{"formula": "tetragonal MgZr₂Ag", "sg": "P4mm", "case": "(001) surface, top layer Mg, then Zr", "xc": "r2SCAN meta-GGA", "work function [eV]": 2.97}
{"formula": "beta-gallia", "case": "Li_{Ga}-Li_{Ga}", "xc": "HSE06 hybrid DFT", "transition level above valence band (0/-1) [eV]": 2.06, "transition level below conduction band (0/-1) [eV]": 2.12, "transition level above valence band (-1/-3) [eV]": 2.18, "transition level below conduction band (-1/-3) [eV]": 2.00}